Computed values

the reactant complex of the gas-phase oxidative addition Co(CO)3 + CH3CH2I → Co(C2H5)I(CO)3, doublet / r2SCAN-D4//ωB97X-D3(BJ) (remark: not checked against measurements) / enthalpy at 298 K relative to the separated reactants -78.2 kJ/mol
product complex of the vapor-phase ligand redistribution TaI5 + Al(C2H5)3 → Ta(C2H5)I4 + Al(C2H5)2I, singlet / r2SCAN-D4//ωB97X-D3(BJ) (remark: not checked against measurements) / enthalpy at 298 K relative to the separated reactants -90.9 kJ/mol